Simulation summary

DFT (PBEsol) predicts that Sn3SiGe4 (space group Pmm2) (at 3 GPa) has a DOS near E_F (about ±0.2 eV) of 0.072 states/eV per atom.
DFT (r2SCAN) gives InGa3SbAs3 (space group Pm) an atomic volume of 25.7 A^3/atom.